Computed values

Y3Os4Fe4C6 [Fmmm, #69]; PBE; magnetic moment per atom: 0.00 μ_B/atom
SrTa4V2O16 [Amm2, #38]; r2SCAN; magnetic moment per atom: 0.00 μ_B/atom
Mn2AgAl [P4/mmm, #123], spins alternating (100) planes; LDA; magnetic moment per atom: 0.00 μ_B/atom
TiBiAl2O6 [P4/mmm, #123]; LDA; magnetic moment per atom: 0.10 μ_B/atom
Fe7CoPdNi5 [P4mm, #99], -1.5% biaxial strain in the (001) plane; PBEsol; magnetic moment per atom: 1.60 μ_B/atom
MnFePd6 [Fm-3m, #225], +1.5% biaxial strain in the (001) plane; r2SCAN; magnetic moment per atom: 1.17 μ_B/atom
manganese phosphorus trisulfide, freestanding sheet; PBE (remark: not the ground state); magnetic moment per atom: 1.00 μ_B/atom
Mn4HgO8 [C2/m, #12], on the lattice of Mn4ZnO8; PBE; magnetic moment per atom: 0.13 μ_B/atom